ScGa<sub>2</sub>AlO<sub>6</sub> in C2/m, no. 12 by MACE-MPA-0+D3(BJ) (machine-learned potential) -> frequency of the lowest Γ-point optical mode (negative values denote imaginary frequencies) -78.82 cm^-1